DFT results

compound & symmetry & method & remark & result \\
\hline
Ag2MgSnS3Se & Cm & r²SCAN & - & lowest optical phonon at the zone centre (negative if imaginary) 41.75 cm⁻¹ \\
hexagonal TaMoC$_{2}$ & P$\bar{6}$ & PET-MAD-S 1.6 (machine-learned potential) & - & formation energy -0.09 eV/atom \\
Ti2SSeTe2 & Pm & rSCAN & doubtful: it includes the strain energy of another functional's geometry & formation energy -1.13 eV/atom \\
Mg2Hg4Te3Se3 & P1 & HSE & - & calculated band gap 0.84 eV \\